BaSrIrBiO6 (P1)
functional: DFT (LDA)
remark: doubtful: it includes the strain energy of another functional's geometry
formation energy referenced to the P-1 phases of Ba2IrBiO6 and Sr2IrBiO6: 7.946 meV atom⁻¹